Calculated properties

Task: estimate the r2SCAN+U result for FeSbO$_2$F$_2$ in #15 (at 300 K).
Answer: lattice thermal conductivity within one 100 nm grain (a) 5.5 W/(m K), lattice thermal conductivity within one 100 nm grain (b) 3.0 W/(m K) and lattice thermal conductivity within one 100 nm grain (c) 4.7 W/(m K)